| crystal | symmetry | system | functional | Bader charge of the Ta atom (defect charge +2) [e] | Bader charge of the Ta atom (defect charge +1) [e] | Bader charge of the Ta atom (defect charge 0) [e] |
|---|---|---|---|---|---|---|
| tetragonal ordered Ga0.5Al0.5Sb | P-4m2 | interstitial Ta atom, alloy with ordered site occupancies | r2SCAN+rVV10 | 0.74 | 0.65 | 0.56 |